{"formula": "isolated neutral Mo–Sn diatomic system", "case": "zero of energy at infinitely separated atoms, lowest electronic state obtained", "xc": "scalar-relativistic LDA", "remark": "not checked against measurements", "interaction energy (1.4 Å apart) [eV]": 44.39, "interaction energy (1.5 Å apart) [eV]": 28.99, "interaction energy (1.6 Å apart) [eV]": 18.15, "interaction energy (1.8 Å apart) [eV]": 5.757, "interaction energy (2 Å apart) [eV]": 0.364, "interaction energy (2.2 Å apart) [eV]": -1.731}
{"formula": "dried amorphous SiO2, with strained, exposed Si and 1.4 free OH per nm²", "case": "surface O atom (bonded to Si, and to Ga of the adsorbate; 0.8 Å below the adsorbate-free surface's top heavy atom) beside reacted GaEt3 (split into C4H10Ga (on O) and C2H5 (on Si)), coverage 0.69 per nm²", "xc": "HSE06 ΔSCF on r2SCAN+rVV10 geometries", "remark": "its lab check passed, but had no case like this; one small patch, and a learned potential made the glass; the surface is metastable, as it has a lower form; other products may be lower", "core-level O 1s binding energy (from the vacuum level of the adsorbate-free surface, calibrated to one measured line) [eV]": 536.41, "core-level O 1s binding-energy shift (relative to the substrate's own line) [eV]": -1.75}